Calculated properties

Calculations on a single Nb atom adsorbed on clean WC(0001) with W as the outermost layer with r²SCAN+rVV10 yield a distance to the nearest W atom (at the easiest hop's saddle) of 2.53 Å, a height above the clean surface's outermost atom (at the easiest hop's saddle) of 2.03 Å, a Bader charge (at the easiest hop's saddle) of 0.33 e and a magnitude of its Hirshfeld spin moment (at the easiest hop's saddle) of 0.84 μB.